First-principles data

r2SCAN meta-GGA run on Li2WS4 (P-42c) finished: volume = 31 Å³ per atom